Hg3BeTe4 (R3m) was studied in GGA-PBEsol, where its polycrystalline shear modulus in the Voigt-Reuss-Hill approximation equals 15.71 GPa, its Hill Young's modulus EH equals 42.17 GPa, its elastic constant C11 equals 64.05 GPa, its elastic constant C12 equals 32.45 GPa, its elastic constant C13 equals 31.50 GPa and its elastic constant C33 equals 84.03 GPa.